Computed values

At the DFT (r2SCAN) level, perovskite YGaO3 in Pnma shows a r2SCAN high-frequency relative permittivity of 4.20.
According to DFT (r2SCAN), ordered AuI₀.₇₅Cl₀.₂₅ in Cmm2 has a r2SCAN high-frequency relative permittivity of 6.11.